crystal, symmetry, method, remark, mixing enthalpy with respect to P63/m Cs3BO3 and P63/m Cs3BS3 [meV per atom]
Cs3BS2O, Pm, r2SCAN+D3(BJ), doubtful: the cell and its end members may not have kept one structure, 3.440